Relaxed structures from a DFT study of interstitial H near the interface of Hf0.5Zr0.5O2/SiO2 on Si(001)

They can include metastable forms and reference structures, such as a clean host or a free molecule. Learned potentials proposed many of the starting structures, and made any amorphous part.

A periodic cell (H5Hf17O130Si122Zr16, net moment 1 μB), relaxed in r2SCAN:
290
Lattice="10.8885 0 0 0 10.8885 0 1.0861 -0.355 38.0228" pbc="T T T"
O 2.869 2.727 0.182
O 8.336 8.11 0.231
Si 9.481 9.264 0.24
Si 4.048 3.854 0.274
Si 2.026 7.04 0.346
Si 1.604 1.726 0.406
Si 4.13 9.385 0.403
Si 7.531 1.794 0.542
Si 7.222 6.959 0.484
Si 9.208 3.576 0.586
Si 0.267 8.141 1.532
Si 2.85 0.046 1.608
Si 5.698 2.778 1.647
Si 8.505 0.018 1.704
Si 3.045 5.461 1.718
Si 5.655 8.189 1.738
Si 8.334 5.374 1.794
Si 0.116 2.759 1.853
Si 4.295 1.373 2.964
Si 9.81 6.788 2.983
Si 1.552 9.523 2.987
Si 7.058 9.568 3.033
Si 1.582 4.152 3.059
Si 4.361 6.8 3.119
Si 9.8 1.288 3.188
Si 6.949 4.095 3.153
Si 5.653 0.021 4.38
Si 2.952 2.731 4.373
Si 8.369 2.699 4.445
Si 0.235 5.482 4.438
Si 2.933 8.184 4.388
Si 8.428 8.159 4.364
Si 5.665 5.46 4.53
Si 0.278 10.828 4.489
Si 1.628 1.364 5.781
Si 7.003 1.352 5.781
Si 4.273 4.073 5.797
Si 9.757 4.084 5.773
Si 1.59 6.835 5.779
Si 7.08 6.829 5.796
Si 4.309 9.537 5.758
Si 9.758 9.488 5.79
Si 8.384 -0.016 7.12
Si 0.238 2.719 7.136
Si 5.658 2.721 7.142
Si 2.932 5.461 7.141
Si 5.685 8.183 7.14
Si 2.974 0.011 7.161
Si 8.414 5.441 7.165
Si 0.226 8.149 7.166
Si 9.739 1.35 8.476
Si 4.336 1.371 8.525
Si 1.585 4.103 8.498
Si 7.022 4.074 8.498
Si 4.319 6.799 8.492
Si 9.765 6.797 8.538
Si 1.593 9.519 8.495
Si 7.05 9.533 8.51
Si 11.08 -0.033 9.836
Si 5.715 0.016 9.879
Si 8.369 2.696 9.86
Si 2.98 2.774 9.852
Si 5.672 5.436 9.873
Si 11.118 5.432 9.896
Si 2.974 8.171 9.861
Si 8.389 8.159 9.893
Si 1.587 1.363 11.08
Si 9.702 4.072 11.204
Si 1.611 6.811 11.22
Si 7.011 6.796 11.241
Si 4.375 9.523 11.202
Si 7.048 1.351 11.295
Si 4.345 4.095 11.287
Si 9.732 9.521 11.272
Si 2.988 0.071 12.426
Si 11.085 2.641 12.446
Si 8.354 5.43 12.612
Si 2.992 5.512 12.62
Si 5.699 8.171 12.648
Si 11.136 8.157 12.593
Si 8.351 -0.054 12.701
Si 5.706 2.722 12.685
Si 1.552 4.035 13.708
Si 1.696 9.584 13.764
Si 4.306 1.3 13.947
Si 9.812 1.299 13.926
Si 9.758 6.795 13.937
Si 7.033 4.094 14.085
Si 4.274 6.918 14.067
Si 7.023 9.475 14.159
Si 2.645 2.518 15.08
Si 10.968 5.167 15.093
Si 0.58 0.164 15.188
Si 8.765 2.915 15.239
Si 3.31 8.777 15.264
Si 5.132 10.403 15.27
Si 5.862 5.766 15.363
Si 8.273 7.844 15.465
O 1.582 1.386 15.582
O 9.884 4.05 15.662
O 7.097 6.756 15.75
H 0.893 5.798 16.151
O 3.056 3.333 16.409
O 8.275 2.099 16.559
O 11.234 10.248 16.584
H 5.424 -0.047 16.662
O 2.526 8.68 16.714
O 5.096 5.477 16.76
O 8.963 8.133 16.913
O 6.462 3.519 17.61
Si 1.318 9.376 17.587
O 10.055 5.933 17.906
Si 7.845 2.745 18.005
Si 2.58 3.383 17.97
O 1.062 3.999 18.048
Si 5.339 4.593 18.102
Si 9.816 7.514 18.174
O 11.262 8.235 18.216
O 9.191 3.55 18.458
O 2.624 1.898 18.564
O 3.848 4.178 18.623
Si 10.495 4.532 18.628
O 1.969 10.28 18.741
O 7.368 1.688 19.09
O 6.086 5.335 19.302
H 5.502 7.973 19.282
Si 2.027 0.793 19.58
O 9.019 7.745 19.572
O 11.393 1.278 19.891
O 6.556 10.289 20.102
O 10.727 4.808 20.183
Si 7.455 0.704 20.38
O 9.05 0.37 20.483
O 2.864 0.668 20.932
Si 6.407 5.098 20.869
Hf 5.915 8.625 20.932
Si 10.348 1.083 21.093
O 7.862 4.492 21.17
Si 9.186 8.04 21.173
O 5.274 4.108 21.498
O 6.331 6.593 21.495
O 10.361 9.009 21.519
O 3.363 5.86 21.678
O 7.05 1.392 21.765
O 10.061 2.482 21.927
Zr 9.77 4.537 21.86
O 7.775 8.556 21.864
O 4.222 8.376 22.002
O 9.352 6.655 22.057
O 1.619 7.797 22.106
O 2.839 3.228 22.233
Si 3.9 4.433 22.258
O 10.971 0.321 22.378
Si 3.071 7.274 22.402
O 5 -0.155 22.718
Hf 3.236 1.09 22.85
Zr 0.678 9.277 23.119
O 11.343 4.873 23.185
Zr 7.582 6.744 23.321
O 2.514 10.058 23.407
Hf 6.452 1.001 23.614
O 1.589 1.857 23.806
O 4.874 2.222 23.789
O 6.48 5.109 23.83
O 3.818 4.721 23.897
O 8.879 4.938 23.949
Hf 10.438 1.603 23.99
O 8.412 2.072 24.076
O 3.343 7.273 24.069
O 5.898 7.678 24.112
Zr 4.48 9.304 24.106
Hf 1.875 3.852 24.219
O 11.482 7.861 24.672
O 10.606 -0.21 24.796
Zr 10.441 6.054 24.796
O 8.737 7.503 24.831
O 6.319 10.19 24.836
Zr 7.535 3.693 25.033
Hf 5.051 6.012 25.009
O 3.752 0.454 25.191
O 10.979 3.161 25.31
O 1.402 5.53 25.534
O 6.578 1.711 25.666
O 5.623 4.133 25.94
Zr 4.566 2.32 25.979
O 2.693 3.089 25.986
Hf 2.16 7.38 26.01
O 3.711 8.822 26.036
O 6.715 6.318 26.38
O 3.779 6.103 26.562
O 8.627 9.76 26.599
O 9.77 6.021 26.676
Zr 6.814 -0.22 26.763
Hf 8.296 7.612 26.832
Hf 10.523 10.481 26.82
O 1.455 0.828 26.937
O 1.246 9.145 26.913
Zr 3.029 10.501 26.936
O 7.999 3.764 26.97
O 9.936 1.51 27.101
Hf 0.911 2.765 27.182
O 4.774 0.776 27.474
O 6.49 8.816 27.622
Zr 6.474 4.911 27.9
O 1.875 6.91 28.092
O 9.935 7.93 28.14
O 7.335 1.082 28.268
O 4.935 3.439 28.265
O 10.385 3.942 28.284
Hf 8.864 2.523 28.444
O 2.235 3.782 28.409
Zr 3.288 5.522 28.515
O 7.995 6.163 28.62
Hf 9.923 5.877 28.826
O 5.182 6.352 28.922
O 2.772 9.689 28.939
O 10.598 10.358 28.935
Zr 11.693 8.536 29.039
Zr 5.638 1.788 29.272
Hf 5.763 8.301 29.439
O 0.905 1.88 29.458
O 7.256 3.449 29.476
O 5.416 10.439 29.79
O 3.726 1.476 29.974
O 11.072 6.935 30.213
Hf 2.365 2.947 30.276
O 9.24 1.898 30.36
O 2.968 5.077 30.452
O 7.361 8.181 30.457
Hf 3.585 10.335 30.584
Zr 10.873 0.505 30.658
O 9.517 4.685 30.827
O 4.392 8.428 30.962
O 0.912 9.372 30.975
O 5.82 2.516 31.338
Zr 7.898 3.249 31.466
O 1.972 0.86 31.706
O 1.041 3.709 31.701
Si 10.564 4.513 32.03
Si 7.698 8.421 32.013
O 3.468 3.344 32.191
O 7.083 4.964 32.17
Hf 11.154 7.863 32.194
O 2.383 7.216 32.342
O 9.163 7.876 32.297
O 9.874 0.122 32.396
O 7.451 9.974 32.374
Zr 2.501 5.18 32.521
Si 4.82 2.596 32.614
O 7.783 1.724 32.748
O 11.205 5.819 32.722
O 3.234 9.837 32.786
O 6.502 7.618 32.867
Si 8.391 0.258 33.005
O 4.282 1.121 33.05
Hf 4.063 7.953 33.006
Si 2.77 0.474 33.082
O 4.737 5.953 33.051
O 9.782 3.586 33.156
Si 6.38 5.964 33.184
O 5.436 3.336 33.942
O 11.213 8.709 34.011
O 1.945 0.768 34.414
O 2.43 5.205 34.507
O 8.233 0.058 34.635
O 7.193 5.848 34.606
Si 9.994 3.435 34.799
O 3.422 7.633 34.9
O 11.515 2.879 35.175
O 8.809 2.504 35.359
O 9.646 4.903 35.381
O 9.275 7.464 35.352
Si 10.774 8.135 35.431
Si 1.964 1.953 35.52
O 3.489 2.552 35.457
Si 5.114 2.812 35.455
Si 8.5 6.056 35.547
Si 2.456 6.469 35.505
Si 7.811 1.248 35.632
O 6.203 1.594 35.638
O 11.842 6.994 35.855
O 5.442 3.823 36.709
O 10.812 9.231 36.68
O 1.871 1.268 37.001
O 2.898 5.891 36.978
O 8.16 0.778 37.142
O 7.885 5.989 37.064
H 5.867 9.604 37.22
H 10.803 3.664 37.298
O 4.133 7.894 37.971

A periodic cell (H5Hf17O130Si122Zr16, net moment 1 μB), relaxed in r2SCAN:
290
Lattice="10.8885 0 0 0 10.8885 0 1.0861 -0.355 38.0228" pbc="T T T"
O 2.84 2.749 0.139
O 8.302 8.133 0.197
Si 4.026 3.868 0.277
Si 9.456 9.279 0.258
Si 1.585 1.742 0.407
Si 2.002 7.061 0.373
Si 4.096 9.406 0.422
Si 7.198 6.978 0.493
Si 7.505 1.809 0.564
Si 9.175 3.593 0.599
Si 0.234 8.158 1.541
Si 2.818 0.07 1.618
Si 5.665 2.794 1.647
Si 8.478 0.034 1.715
Si 3.023 5.477 1.72
Si 5.625 8.205 1.741
Si 0.093 2.776 1.847
Si 8.305 5.398 1.8
Si 4.259 1.4 2.981
Si 9.774 6.813 3.004
Si 1.516 9.55 3.001
Si 7.021 9.59 3.048
Si 1.548 4.175 3.071
Si 4.33 6.823 3.134
Si 9.77 1.316 3.199
Si 6.914 4.121 3.157
Si 5.615 0.047 4.39
Si 8.332 2.729 4.449
Si 2.914 2.76 4.384
Si 0.202 5.509 4.448
Si 2.897 8.211 4.393
Si 8.389 8.187 4.377
Si 0.242 -0.031 4.499
Si 5.634 5.485 4.538
Si 1.589 1.395 5.8
Si 6.959 1.39 5.795
Si 4.237 4.106 5.811
Si 9.713 4.118 5.788
Si 1.549 6.871 5.795
Si 7.039 6.859 5.815
Si 9.716 9.523 5.806
Si 4.265 9.568 5.776
Si 8.343 0.027 7.124
Si 11.082 2.753 7.145
Si 2.897 5.499 7.144
Si 2.929 0.043 7.18
Si 5.609 2.753 7.161
Si 8.372 5.477 7.183
Si 5.641 8.215 7.15
Si 11.073 8.187 7.182
Si 9.694 1.389 8.496
Si 1.546 4.144 8.499
Si 6.974 4.109 8.52
Si 4.267 6.842 8.513
Si 1.543 9.561 8.528
Si 7.002 9.582 8.512
Si 4.279 1.408 8.558
Si 9.719 6.842 8.563
Si 5.668 0.048 9.892
Si 11.03 0.016 9.868
Si 8.324 2.732 9.877
Si 2.906 2.812 9.876
Si 5.618 5.475 9.882
Si 11.09 5.473 9.894
Si 2.922 8.211 9.889
Si 8.342 8.231 9.899
Si 1.506 1.422 11.145
Si 9.686 4.109 11.2
Si 6.956 6.867 11.226
Si 4.32 9.574 11.234
Si 7.001 1.377 11.316
Si 4.278 4.139 11.296
Si 1.552 6.852 11.254
Si 9.672 9.587 11.315
Si 2.941 0.133 12.45
Si 10.987 2.685 12.532
Si 8.359 5.525 12.524
Si 2.924 5.541 12.646
Si 11.075 8.216 12.618
Si 5.643 2.753 12.664
Si 5.639 8.204 12.665
Si 8.297 0.007 12.773
Si 1.489 4.075 13.774
Si 1.626 9.658 13.786
Si 7.037 4.187 13.917
Si 4.252 1.365 13.99
Si 9.69 6.85 13.966
Si 9.68 1.394 14.091
Si 4.213 6.943 14.095
Si 6.952 9.498 14.199
Si 2.593 2.565 15.144
Si 10.904 5.238 15.127
Si 0.514 0.235 15.218
Si 5.861 5.726 15.236
Si 8.605 3.118 15.317
Si 3.232 8.807 15.265
Si 5.052 10.432 15.287
Si 8.173 7.848 15.508
O 1.549 1.418 15.669
O 9.798 4.168 15.763
O 6.978 6.771 15.866
H 0.811 5.887 16.192
O 3.002 3.379 16.483
O 5.225 4.971 16.522
O 11.155 10.286 16.608
H 5.337 -0.039 16.69
O 7.826 2.659 16.679
O 2.437 8.675 16.726
O 8.862 8.115 16.989
Si 1.262 9.429 17.583
Si 2.609 3.499 18.043
O 10.037 5.977 18.032
Si 5.257 4.956 18.136
O 1.074 4.059 18.167
H 6.18 6.92 18.228
Si 9.767 7.562 18.235
Si 7.762 3.008 18.269
O 11.184 8.342 18.3
O 6.57 4.085 18.564
O 2.759 2.04 18.706
O 9.263 3.536 18.657
O 3.804 4.438 18.664
Si 10.521 4.586 18.736
O 5.458 6.488 18.701
O 1.998 10.371 18.672
O 7.345 1.66 19.048
Si 2.126 0.835 19.569
O 8.949 7.765 19.652
O 0.62 1.331 19.935
O 6.714 10.092 20.002
Si 7.528 0.608 20.268
O 10.758 4.899 20.295
O 9.146 0.374 20.384
O 2.988 0.579 20.901
Si 10.416 1.078 21.073
Si 9.182 7.999 21.245
Hf 6.001 8.726 21.256
O 5.172 4.103 21.396
O 7.862 4.275 21.37
O 6.463 6.557 21.5
O 3.163 5.733 21.649
O 10.347 8.98 21.576
O 7.112 1.212 21.695
Si 6.485 4.958 21.773
O 4.155 8.173 21.838
Zr 9.802 4.505 21.922
O 10.12 2.45 21.951
O 9.321 6.615 22.124
O 1.534 7.695 22.148
O 7.845 8.569 22.098
O 2.749 3.109 22.171
Si 3.768 4.333 22.16
O 11.034 0.286 22.355
Si 2.998 7.172 22.363
O 5.49 10.178 22.563
Hf 3.168 1.033 22.827
Zr 0.688 9.227 23.14
O 11.33 4.836 23.255
O 2.589 9.948 23.264
O 4.945 1.92 23.539
O 6.463 5.004 23.479
Zr 7.683 6.843 23.537
Hf 6.603 0.805 23.559
O 1.621 1.781 23.837
O 3.832 4.571 23.818
Hf 10.467 1.528 23.994
O 8.449 1.978 24.027
O 3.355 7.177 24.032
O 8.842 4.987 24.077
O 5.873 7.599 24.075
Zr 4.437 9.203 24.142
Hf 1.867 3.798 24.265
O 11.563 7.823 24.717
O 10.637 10.604 24.785
Hf 5.024 5.879 24.949
Zr 10.506 6.033 24.868
O 8.887 7.613 24.896
O 6.287 10.102 24.915
O 3.773 0.293 25.012
Zr 7.558 3.578 25.047
O 10.991 3.093 25.307
O 6.61 1.638 25.561
O 1.459 5.474 25.569
Zr 4.521 2.116 25.769
O 5.643 4.032 25.797
O 2.705 3.058 25.983
O 6.857 6.192 26.128
Hf 2.215 7.347 26.072
O 3.76 8.756 26.068
O 3.872 6.049 26.521
O 8.66 9.758 26.644
O 9.838 6.005 26.72
Hf 10.568 10.448 26.849
Zr 6.811 10.63 26.809
O 1.464 0.792 26.912
O 8.03 3.701 26.934
Hf 8.353 7.628 26.896
O 1.277 9.103 26.939
Zr 3.08 10.512 26.954
O 9.961 1.48 27.104
Hf 0.945 2.724 27.215
O 4.869 0.74 27.409
O 6.562 8.722 27.605
Zr 6.527 4.911 27.84
O 1.986 6.88 28.11
O 9.963 7.91 28.175
O 7.355 1.111 28.25
O 4.952 3.61 28.344
O 10.408 3.928 28.285
O 2.264 3.744 28.415
Hf 8.913 2.49 28.468
Zr 3.394 5.438 28.544
O 8.005 6.172 28.56
Hf 9.948 5.848 28.867
O 5.262 6.356 28.86
O 10.636 10.328 28.939
O 2.783 9.701 28.958
Zr 0.866 8.503 29.061
Zr 5.656 1.861 29.208
O 0.916 1.856 29.43
O 7.307 3.473 29.435
Hf 5.807 8.285 29.448
O 5.472 10.416 29.726
O 3.767 1.477 29.902
O 11.128 6.891 30.206
Hf 2.376 2.916 30.284
O 9.268 1.883 30.365
O 3.012 5.053 30.448
O 7.405 8.149 30.458
Hf 3.667 10.337 30.57
Zr 10.904 0.471 30.672
O 9.537 4.691 30.811
O 4.43 8.418 30.946
O 0.901 9.346 30.988
O 5.834 2.535 31.291
Zr 7.91 3.244 31.469
O 2.007 0.859 31.661
O 1.051 3.7 31.685
Si 10.577 4.505 32.026
Si 7.726 8.394 32.021
O 3.479 3.318 32.18
O 7.094 4.956 32.155
Hf 11.178 7.847 32.231
O 2.407 7.196 32.329
O 9.187 7.836 32.293
O 9.887 0.123 32.392
O 7.482 9.949 32.367
Zr 2.524 5.161 32.544
Si 4.848 2.586 32.59
O 7.775 1.701 32.709
O 11.227 5.801 32.727
O 3.245 9.824 32.748
O 6.516 7.601 32.86
Si 8.4 0.248 33.007
O 4.32 1.088 32.968
O 4.749 5.939 33.041
Hf 4.077 7.94 33.017
Si 2.796 0.465 33.053
O 9.773 3.579 33.131
Si 6.394 5.947 33.188
O 5.453 3.318 33.92
O 11.212 8.717 34.015
O 1.965 0.77 34.372
O 2.451 5.211 34.509
O 8.234 0.06 34.628
O 7.203 5.831 34.599
Si 9.994 3.43 34.79
O 3.428 7.63 34.884
O 11.52 2.87 35.129
O 8.8 2.501 35.32
O 9.275 7.46 35.329
O 3.494 2.546 35.402
O 9.652 4.902 35.354
Si 10.767 8.143 35.447
Si 1.97 1.946 35.503
Si 5.119 2.811 35.451
Si 2.461 6.474 35.524
Si 7.81 1.246 35.639
O 6.202 1.586 35.614
Si 8.505 6.053 35.557
O 11.84 6.993 35.824
O 5.435 3.824 36.694
O 10.809 9.233 36.684
O 1.872 1.268 36.974
O 2.892 5.909 36.988
O 8.163 0.795 37.142
O 7.886 5.99 37.06
H 5.831 9.626 37.236
H 10.747 3.657 37.291
O 4.095 7.92 37.967

A periodic cell (H5Hf17O130Si122Zr16, net moment 1 μB), relaxed in r2SCAN:
290
Lattice="10.8885 0 0 0 10.8885 0 1.0861 -0.355 38.0228" pbc="T T T"
O 2.859 2.735 0.137
O 8.324 8.116 0.202
Si 4.036 3.863 0.284
Si 9.466 9.274 0.269
Si 1.597 1.737 0.41
Si 2.012 7.054 0.38
Si 4.113 9.393 0.425
Si 7.21 6.972 0.501
Si 7.515 1.804 0.569
Si 9.188 3.582 0.605
Si 0.249 8.152 1.547
Si 2.832 0.058 1.615
Si 8.487 0.025 1.718
Si 5.678 2.787 1.653
Si 3.034 5.466 1.725
Si 5.641 8.196 1.749
Si 8.317 5.387 1.803
Si 0.109 2.766 1.853
Si 4.277 1.383 2.98
Si 9.793 6.798 3.005
Si 1.537 9.536 3.004
Si 1.567 4.159 3.076
Si 4.349 6.806 3.135
Si 7.041 9.576 3.054
Si 9.79 1.298 3.198
Si 6.932 4.106 3.164
Si 5.634 0.03 4.39
Si 2.935 2.741 4.384
Si 8.355 2.708 4.447
Si 0.221 5.492 4.448
Si 2.918 8.192 4.393
Si 8.411 8.169 4.378
Si 5.652 5.469 4.542
Si 0.263 10.84 4.5
Si 1.613 1.374 5.799
Si 6.987 1.365 5.792
Si 4.258 4.082 5.813
Si 9.739 4.093 5.785
Si 1.575 6.847 5.792
Si 7.065 6.838 5.815
Si 4.291 9.545 5.773
Si 9.742 9.499 5.806
Si 8.368 -0.002 7.123
Si 0.219 2.729 7.142
Si 5.643 2.73 7.15
Si 2.916 5.473 7.145
Si 5.667 8.192 7.148
Si 2.957 0.018 7.172
Si 8.399 5.45 7.175
Si 0.212 8.16 7.175
Si 4.32 1.38 8.539
Si 9.723 1.361 8.489
Si 1.567 4.116 8.504
Si 7.006 4.082 8.512
Si 4.298 6.811 8.505
Si 1.576 9.529 8.515
Si 7.033 9.548 8.516
Si 9.75 6.807 8.551
Si 11.061 -0.02 9.845
Si 2.957 2.783 9.849
Si 5.699 0.023 9.882
Si 8.355 2.705 9.865
Si 5.652 5.445 9.872
Si 11.105 5.442 9.898
Si 2.956 8.179 9.872
Si 8.374 8.18 9.889
Si 1.566 1.38 11.095
Si 9.696 4.077 11.211
Si 1.589 6.82 11.238
Si 6.994 6.816 11.231
Si 4.358 9.535 11.215
Si 7.035 1.355 11.303
Si 4.319 4.103 11.286
Si 9.711 9.537 11.285
Si 2.97 0.083 12.419
Si 11.069 2.652 12.459
Si 2.967 5.509 12.622
Si 8.35 5.462 12.573
Si 5.686 8.18 12.64
Si 11.113 8.174 12.599
Si 8.338 -0.041 12.716
Si 5.677 2.724 12.665
Si 1.535 4.038 13.745
Si 1.673 9.607 13.772
Si 4.284 1.308 13.949
Si 9.731 6.807 13.947
Si 9.792 1.319 13.959
Si 7.028 4.117 14.022
Si 4.254 6.924 14.058
Si 7.004 9.476 14.17
Si 2.634 2.509 15.091
Si 10.933 5.179 15.096
Si 0.567 0.181 15.198
Si 8.728 2.97 15.204
Si 3.284 8.773 15.244
Si 5.868 5.765 15.286
Si 5.099 10.396 15.258
Si 8.238 7.839 15.469
O 1.574 1.392 15.653
O 9.841 4.08 15.717
O 7.052 6.76 15.831
H 0.827 5.815 16.181
O 8.134 2.21 16.534
O 3.084 3.304 16.453
O 11.213 10.244 16.603
H 5.377 -0.06 16.659
O 5.133 5.372 16.716
O 2.499 8.637 16.716
O 8.912 8.099 16.959
Si 1.298 9.351 17.568
Si 2.559 3.348 17.982
O 6.475 3.537 18.012
O 9.998 5.906 18.002
Si 7.87 2.679 18.052
O 1.052 3.967 18.082
Si 5.252 4.549 18.065
Si 9.788 7.507 18.2
O 11.231 8.229 18.247
O 9.221 3.454 18.532
O 2.666 1.886 18.62
O 3.807 4.201 18.674
Si 10.489 4.494 18.659
O 1.982 10.241 18.734
H 6.5 6.294 18.899
O 7.441 1.458 18.983
O 5.921 5.613 19.276
Si 2.068 0.735 19.581
O 8.963 7.74 19.614
O 11.448 1.238 19.927
O 6.628 10.059 20.034
O 10.739 4.763 20.221
Si 7.518 0.522 20.294
O 9.116 0.237 20.449
O 2.937 0.582 20.923
Si 6.415 5.179 20.948
O 7.839 4.501 21.03
Si 10.368 1.018 21.086
Si 9.197 8.017 21.212
O 5.242 4.17 21.383
Hf 5.964 8.857 21.436
O 6.405 6.694 21.464
O 10.409 8.948 21.523
O 7.082 1.204 21.677
O 3.249 5.764 21.687
O 4.106 8.224 21.744
O 10.031 2.422 21.894
Zr 9.767 4.481 21.867
O 9.316 6.604 22.056
O 7.885 8.609 22.07
O 2.861 3.136 22.19
Si 3.869 4.374 22.222
O 1.53 7.668 22.198
O 10.979 0.272 22.389
Si 3.02 7.209 22.376
O 5.318 10.348 22.629
Hf 3.198 1.044 22.841
Zr 0.677 9.224 23.149
O 11.323 4.804 23.172
O 2.57 9.962 23.315
Zr 7.635 6.732 23.409
Hf 6.597 0.882 23.593
O 4.945 2.004 23.6
O 1.599 1.807 23.767
O 6.469 5.076 23.765
O 3.852 4.615 23.871
Hf 10.44 1.553 23.999
O 8.421 2.011 24.015
O 8.871 4.921 23.968
O 3.377 7.247 24.046
O 5.881 7.697 23.984
Hf 1.867 3.815 24.227
Zr 4.407 9.274 24.244
O 11.498 7.842 24.73
Zr 10.462 6.027 24.817
O 8.787 7.523 24.844
O 10.628 10.642 24.805
O 6.273 10.175 24.927
Zr 7.502 3.65 25.038
Hf 5.045 5.974 24.98
O 3.736 0.349 25.077
O 10.993 3.109 25.292
O 1.428 5.492 25.505
O 6.597 1.709 25.584
Zr 4.529 2.226 25.785
O 5.598 4.088 25.927
O 2.681 3.058 25.971
Hf 2.165 7.342 26.083
O 3.728 8.775 26.129
O 6.735 6.322 26.281
O 3.797 6.07 26.538
O 8.629 9.779 26.606
O 9.811 6.022 26.679
Zr 6.798 -0.221 26.835
O 1.454 0.817 26.927
O 8.005 3.78 26.936
Hf 8.317 7.635 26.855
O 1.266 9.142 26.942
Hf 10.531 10.466 26.857
Zr 3.034 10.519 26.995
O 9.936 1.504 27.106
Hf 0.921 2.752 27.212
O 4.788 0.844 27.409
O 6.537 8.795 27.628
Zr 6.495 4.955 27.89
O 1.904 6.886 28.105
O 9.957 7.944 28.128
O 7.318 1.156 28.252
O 10.391 3.958 28.269
O 4.898 3.682 28.444
O 2.236 3.779 28.402
Hf 8.88 2.541 28.453
Zr 3.369 5.476 28.55
O 8.01 6.21 28.576
Hf 9.944 5.887 28.843
O 5.222 6.415 28.894
O 10.605 10.357 28.944
O 2.761 9.727 28.973
Zr 11.716 8.534 29.068
Zr 5.618 1.906 29.232
O 0.901 1.888 29.43
O 7.286 3.506 29.447
Hf 5.788 8.331 29.464
O 5.436 10.467 29.721
O 3.735 1.511 29.926
O 11.079 6.94 30.209
O 9.247 1.915 30.349
Hf 2.352 2.962 30.281
O 2.939 5.1 30.45
O 7.389 8.188 30.468
Hf 3.64 10.375 30.594
Zr 10.881 0.511 30.673
O 9.531 4.711 30.807
O 4.421 8.471 30.969
O 11.768 9.38 30.991
O 5.825 2.553 31.305
Zr 7.901 3.274 31.475
O 1.979 0.884 31.673
O 1.035 3.711 31.705
Si 10.564 4.529 32.029
Si 7.709 8.427 32.032
O 3.476 3.364 32.166
O 7.077 4.986 32.157
Hf 11.159 7.881 32.24
O 2.392 7.23 32.339
O 9.17 7.873 32.309
O 9.87 0.153 32.391
O 7.461 9.983 32.373
Si 4.83 2.616 32.596
Zr 2.506 5.192 32.551
O 7.768 1.733 32.715
O 11.214 5.83 32.719
O 3.22 9.854 32.766
O 6.501 7.631 32.871
Si 8.385 0.277 33.011
O 4.289 1.121 32.968
O 4.734 5.97 33.046
Hf 4.059 7.97 33.036
Si 2.767 0.494 33.065
O 9.756 3.61 33.137
Si 6.38 5.975 33.193
O 5.437 3.34 33.927
O 11.201 8.739 34.026
O 1.941 0.795 34.386
O 2.435 5.231 34.515
O 8.227 0.083 34.631
O 7.192 5.855 34.603
Si 9.982 3.453 34.797
O 3.412 7.649 34.899
O 11.508 2.894 35.139
O 8.789 2.523 35.328
O 9.263 7.482 35.337
O 3.483 2.567 35.408
O 9.643 4.926 35.36
Si 1.958 1.97 35.516
Si 5.109 2.827 35.458
Si 2.446 6.488 35.535
Si 10.757 8.16 35.457
Si 7.803 1.266 35.647
O 6.193 1.601 35.615
Si 8.494 6.073 35.563
O 11.826 7.005 35.832
O 5.435 3.835 36.702
O 10.806 9.246 36.695
O 1.869 1.283 36.983
O 2.882 5.912 36.993
O 8.16 0.805 37.144
O 7.878 6 37.066
H 5.851 9.609 37.239
H 10.757 3.649 37.297
O 4.116 7.903 37.97
